Computed values

Task: estimate the ωB97M-V//r2SCAN+rVV10 result for the reaction Sc(CH3)2* + F* + CH4(g) → Sc(CH3)3* + HF(g) at a top Sc atom (originally bonded to 6 F) on sixfold-coordinated site on ScF₃(100) (1.62 nm² cell) (remark: not checked against measurements).
Answer: energy of reaction for ligand uptake 3.06 eV

Q: What does B3LYP-D4/C-PCM give for the first transition state in the aqueous oxidation of the Ge-Si bond of Ge(GeH3)(SiH3)(OH)-SiH3 (a cluster model of SiGe) by HO2⁻ (3 further explicit waters, etchant at 1 mol/L, multistep oxidation; at this point: Si-O forms)?
A: The internuclear distance of the scissile Ge–Si bond to the leaving group is 2.403 angstrom and the modulus of the imaginary frequency ω_i is 35 cm⁻¹.

Q: What does DFT-HSE06 give for the Cu-N pair (Cuᵢ–N_O) in monoclinic hafnia (in its lowest form at each charge) (remark: not checked against measurements)?
A: The defect relaxation volume in charge state +1 at E_F = E_VBM is 7.4 Å^3 and the relaxation volume for q = +1, E_F at the CBM is 7.5 Å^3.

Task: estimate the HSE06 on r2SCAN geometries result for an In atom (bonded to 5 O; 3.96 Å from the defect) at interstitial H (charge -1; as H on metal; nearest metals Ga at 1.5 Å, Ga at 3.2 Å and In at 4.0 Å) in a-InGaZnO₄ at a low density of 4.75 g/cm³ (remark: such values missed their lab check, which had only other elements; a learned potential made the glass; usually not the lowest form at this charge).
Answer: ¹¹⁵In quadrupolar coupling constant C_Q -213 MHz

Task: estimate the DFT-PBEsol result for Pt migration by the vacancy mechanism in fcc Ir (Fm-3m) (path: the lowest for long-range travel, on Ir's site, paired with a vacancy of Ir).
Answer: migration barrier 2.82 eV

Task: estimate the rev-vdW-DF2 result for an adlayer of acac on the Al/Rh-terminated RhAl(110) surface (1.01 nm² cell, acac: acetylacetonate) (remark: not checked against measurements; the surface itself rearranges).
Answer: adsorbate formation energy, averaged over all adsorbates at 4.9/nm², with respect to CH₄(g), H₂O(g) and H₂(g) 4.83 eV

Task: estimate the LAK result for tetragonal Sn₄RuLi (No. 140) (r2SCAN structure).
Answer: average Fermi velocity 5.71 ×10⁵ m/s

Task: estimate the LDA on r2SCAN+rVV10 geometries result for F in place of O at the 180° domain wall on (100) in tetragonal PbTiO3 (with a and b clamped to SrTiO3, charge +1, defect at (0, 0.5, 0.5) of the non-polar parent's cell, one defect per 65 Å² of wall) (remark: not checked against measurements; uncorrected for its images' field, which can attract the wall).
Answer: energy of attraction between the defect and the domain wall (negative if they repel) 0.082 eV and absolute value of the defect energy difference between the two domains 0.000 eV

Q: What does one-shot HSE06 on r2SCAN+rVV10 orbitals and geometries give for a Pca2_1 ZrO₂ (001) slab in vacuum (3 cation layers) (polar axis c, bare, faces named by its polarization as cut) (remark: not checked against measurements; the film left that phase as it relaxed, and what it became depends on the search; the k-mesh can miss a band edge)?
A: The ionization energy at the positive polar face is 8.22 eV, the ionization energy (IE) at the face with negative polarization charge is 8.23 eV, the electron affinity χ of the positively poled surface is 2.76 eV, the EA (negative polar face) is 2.78 eV and the calculated band gap E_g (counting any surface states) is 5.46 eV.

Q: What does transition-state theory on HSE06-D3(BJ)//r2SCAN+rVV10 with a ωB97M-V cluster correction give for the etch step (*Si)2SiBr2 → the surface without it + SiBr2(g) (SiBr2 leaving; once the site has reacted with 1 HBr) on (2×1)-reconstructed Si(100) carrying one Br on every dimer atom (1.18 nm² cell) (remark: r2SCAN+rVV10 missed its lab check on barriers; includes the strain of a crowded layer; the products lie above the transition state)?
A: The log10 of the rate coefficient for barrier crossing in s⁻¹ at 25 °C is -19.7, the log10 of the rate coefficient for barrier crossing in s⁻¹ at 250 °C is -5.2 and the log10 of the rate coefficient for barrier crossing in s⁻¹ at 600 °C is 2.6.

Q: What does DFT-r2SCAN give for a Ga atom (bonded to 5 O; 2.80 Å from the defect) at interstitial H (charge -1; as a hydroxyl; nearest metals Ga at 2.4 Å, Ga at 2.6 Å, Ga at 2.6 Å, Ga at 2.8 Å and Zn at 2.8 Å) in amorphous Ga-Zn-O with Ga:Zn = 5:1 (remark: such values missed their lab check; a learned potential made the glass; it may ionize in a larger cell; metals trap two of the electrons, and in HSE06 such forms are almost never as stable as charge +1; includes a lasting rearrangement of the glass)?
A: The ⁷¹Ga C_Q is -21.5 MHz and the asymmetry η_Q of the quadrupole coupling tensor is 0.20.

Q: What does PBE0-D3(BJ)//ωB97X-D3(BJ) give for dissociative electron attachment to gas-phase TaOBr₂ yielding TaOBr⁻ + Br (remark: not checked against measurements; includes a large, rough spin-orbit shift)?
A: The E_th (thermochemical, 0 K) is 2.80 eV.

Task: estimate the RPBE result for an isolated Ru adatom on Co(0001) with 25% Ag in the top layer (remark: the added element's arrangement is assumed).
Answer: ΔE_ex (exchange with a surface atom) -1.435 eV

Task: estimate the optB88-vdW//r2SCAN+rVV10 result for the reaction N-[C2H6ClSi]* + HfCl4 → N-HfCl3* + [C2H6ClSi]Cl at a full inhibitor layer of dichlorodimethylsilane (bound by SiMe2Cl2 + H* → SiC2H6Cl* + HCl; 2.6 per nm²) on amorphous Si₃N₄ with 4.3×10¹⁴ cm⁻² NH₂ and 4.3×10¹⁴ cm⁻² NH (1.16 nm² cell) (remark: not checked against measurements; a higher saddle may lie on the way; its edge-sharing tetrahedra may be unusually reactive; one patch of a glass that a learned potential made; the slab has a lower form).
Answer: ΔE_TS (vs. separated reactants) 2.45 eV and transition-state energy relative to the adsorbed state 3.18 eV

Q: What does optB88-vdW//rev-vdW-DF2 give for SiH₂Br₂_ads → SiH₂Br_ads + Br_ads on silicon-terminated NbSi₂(101̄2) (remark: not checked against measurements)?
A: The ΔE_r (each adsorbed species calculated separately) is -0.78 eV.

Q: What does scalar-relativistic r2SCAN give for the Rb + Ru system (two neutral atoms in free space) (lowest electronic state found)?
A: The highest occupied one-electron energy level at an internuclear separation of 2.2 Å is -2.86 eV, the highest occupied one-electron energy level at an internuclear separation of 2.4 Å is -2.42 eV and the highest occupied one-electron energy level at an internuclear separation of 2.6 Å is -3.22 eV.

Q: What does ωB97M-V/SMD//B3LYP-D4 give for the reaction in which the HF₂⁻ anion, accompanied by the NH₄⁺ cation, splits the Si–O bond of Si(CH₃)₃–OSiH₃ (a cluster model of a low-permittivity organosilicate) in water (3 further explicit waters, etchant at 1 mol/L, its parts already together, direct path with no adduct) (remark: this method missed its lab check; the change with temperature is unreliable)?
A: The maximum Gibbs energy rise from the reactants or any minimum to a later transition state at 80 °C is 82.3 kJ mol⁻¹ and the log10 of the per-bond transition state theory rate in s⁻¹ at 80 °C with 1 M preformed etchant complex is 0.7.

Q: What does DFT (LDA) give for polar o-ZrO₂ with 6.25% of the cations replaced by Ce ((001) film at -1% biaxial strain, one quasi-random Zr30Ce2O64 cell, uniform polarization reversal through the tetragonal structure) (remark: the same calculation in r2SCAN+rVV10 missed its lab check; real films switch at far lower fields)?
A: The intrinsic coercive field from the maximum slope of the switching path, forward is 8.3 MV/cm and the theoretical intrinsic coercivity from the steepest slope of the polarization-reversal path, backward is 7.7 MV/cm.

Task: estimate the r2SCAN+rVV10 result for a C atom (in C2F3O2; bonded to 3 F and C) of the adsorbed product of the step OH* + CF3COOH → O2CCF3* + H2O on hydroxylated anatase TiO₂ (001) facet with 4.7 singly coordinated OH groups per nm² (coverage 0.78 per nm²) (remark: the real surface's full reconstruction is left out; the product may have lower forms).
Answer: minimum C–F bond length 1.33 angstrom, d_max(C–F) 1.34 angstrom, r(C-C) 1.55 angstrom and z − z(top heavy atom of the adsorbate-free surface) 2.0 angstrom

Task: estimate the r2SCAN + Landauer transport result for H at the Σ5 [001] symmetric tilt grain boundary with (210) boundary plane in fcc Cu (interstitial, 3.5 solute atoms per nm²) (remark: this method missed its lab check on pure metals' clean boundaries).
Answer: Δγ_GB (specific resistance change from the clean GB) 0.082 fΩ m², area-normalized resistance 0.224 fΩ m², electron reflection coefficient R (mean) 20.6 % and ballistic Landauer conductance per unit area 0.9188 ×10¹⁵ S/m²

Q: What does scalar-relativistic r2SCAN give for the Ag + Pb system (two neutral atoms in free space) (lowest electronic state found, spin-unrestricted)?
A: The expectation value of the total spin-squared operator S² at r = 0.9 Å is 0.75, the expectation value of the total spin-squared operator S² at r = 1 Å is 0.76, the expectation value of the total spin-squared operator S² at r = 1.1 Å is 0.76, the expectation value of the total spin-squared operator S² at r = 1.2 Å is 0.76, the expectation value of the total spin-squared operator S² at r = 1.3 Å is 3.76 and the expectation value of the total spin-squared operator S² at r = 1.4 Å is 3.76.

Task: estimate the rev-vdW-DF2//r2SCAN+rVV10 result for the reaction C4H12NOSi* + H* → C4H13NOSi at a full inhibitor layer of bis(dimethylamino)dimethylsilane (bound by SiMe2(NMe2)2 + H* → SiC4H12N* + C2H7N; 1.4 per nm²) on native copper oxide modeled as Cu₂O(100) with 5.6 bridging OH nm⁻² (1.43 nm² cell) (remark: r2SCAN+rVV10 missed its lab check on layers' densities and losses).
Answer: ΔE_r (products adsorbed on the surface) 1.85 eV

Q: What does ωB97M-V/SMD//B3LYP-D4 give for the intermediate in the aqueous oxidation of the Si-H bond of Si(SiH3)3-H (a cluster model of silicon) by H2O2 with NH3 (3 further explicit waters, etchant at 1 mol/L, its parts already together, multistep oxidation; at this point: adduct)?
A: The WBI(Si–H_leaving) is 0.74, the IAO charge on the central Si atom is 0.19 e, the IAO charge q(H) of the leaving atom is -0.26 e and the Wiberg bond index of the newly formed Si–O bond is 0.28.

Task: estimate the optB86b-vdW on r2SCAN geometries result for Ta-site Ag (Ag_Ta) in tetragonal Ta₄N₅ (No. 87) (rich limits set by the pure elements or spontaneous vacancies, ignoring other compounds) (remark: not checked against measurements).
Answer: solution energy of Ag under Ta-rich conditions, relative to bulk Ag 5.39 eV and solution energy of Ag under N-rich conditions, relative to bulk Ag 2.83 eV

Q: What does B2GP-PLYP-D3(BJ)//ωB97X-D3(BJ) give for the gas-phase dissociative electron attachment e⁻ + Ru(C2H4)(CO)2 → Ru(CO)2⁻ + C2H4 (remark: not checked against measurements)?
A: The E_th (thermochemical, 0 K) is 0.27 eV.

Q: What does rev-vdW-DF2 give for the elementary step AlH₃* + ScCl₃* → AlH₃Cl* + ScCl₂* on Al/Sc-terminated Al₃Sc(111) (remark: the saddle is only one stage's, and another may be higher; DFT didn't follow the whole path)?
A: The Sc–Cl distance in the transition state, breaking bond is 2.63 angstrom, the d(Al–Cl) at the transition state for the incipient bond is 2.76 angstrom, the transition-state imaginary-mode wavenumber with immobile slab atoms, sign dropped is 88 cm⁻¹, the q_Bader(ads) at the TS is -1.16 e and the ΔZPE‡ (forward) is 0.04 eV.

Q: What does RPBE on rescaled r2SCAN geometries give for Cl trapped at a vacancy of Au in AuAl2 (Fm-3m) (Cl next to 8 Al, including the vacancy's formation, Cl taken from HCl with release of H2, removed Au referred to the pure element) (remark: not checked against measurements; it has a very soft mode at the vacancy, so its vibrations are rough)?
A: The energy of dissolution (r2SCAN ZPVE included) is 3.69 eV.

Q: What does transition-state theory on ωB97M-V//r2SCAN+rVV10 give for the reaction O-H* + Si2Cl6 → O-Si(SiCl3)Cl2* + HCl (first ligand exchange; SiCl3 = trichlorosilyl) on SiO₂(101) surface (α-cristobalite) bearing 4.9 OH/nm² as single silanols (1.63 nm² cell) (remark: r2SCAN+rVV10 missed its lab check on barriers)?
A: The log10 of the rate constant in s⁻¹ from the adsorbed state at 300 °C is 5.2 and the log10 of the rate constant in s⁻¹ from the adsorbed state at 400 °C is 6.2.

Q: What does B2GP-PLYP-D3(BJ)//ωB97X-D3(BJ) give for the gas-phase dissociation Hf(OEt)2 → Hf(OEt) + OEt (remark: not checked against measurements; a structure keeps a stray imaginary mode)?
A: The bond cleavage energy at 0 K is 5.29 eV.

Task: estimate the optB88-vdW//r2SCAN+rVV10 result for tricarbonyl(1,3-cyclohexadiene)ruthenium adsorbed on a full inhibitor layer of aniline (bound by aniline → C6H6N* + ½ H2; 1.9 per nm²) on bare Ru(0001) (1.57 nm² cell) (remark: not checked against measurements).
Answer: non-dissociative adsorption energy (negative if bound) -0.96 eV

Task: estimate the r2SCAN with HSE06 band edges result for Ga-site Au (Au_Ga) in wurtzite gallium nitride (remark: spin-orbit coupling matters here, and is left out; less sure for a partly filled d or f shell; the host's gap may be too narrow).
Answer: transition level ε(0/+1) measured from the VBM 1.00 eV, transition level ε(0/+1) measured down from the CBM 2.21 eV, transition level ε(-1/0) measured from the VBM 1.70 eV, transition level ε(-1/0) measured down from the CBM 1.51 eV, transition level ε(-2/-1) measured from the VBM 2.35 eV and transition level ε(-2/-1) measured down from the CBM 0.87 eV

Q: What does r2SCAN+rVV10 give for one Ta atom on suspended single-layer 1H-WS₂ with two vertically aligned S vacancies, one per face (where it lands) (remark: this method missed its lab check)?
A: The magnitude of z relative to the sheet midplane is 1.79 angstrom.